LAK on r²SCAN geometries gives an In atom (bonded to 5 O; 3.04 Å from the defect) at interstitial H (charge +1; as a hydroxyl; nearest metals In at 2.7 Å, In at 2.7 Å, In at 2.9 Å, Ga at 2.9 Å and In at 3.0 Å) in a-In-Ga-O (cation ratio In:Ga = 1:1) (remark: such values missed their lab check, which had only other elements; a learned potential made the glass) a C_Q (e²qQ/h) of ¹¹⁵In of 257 MHz.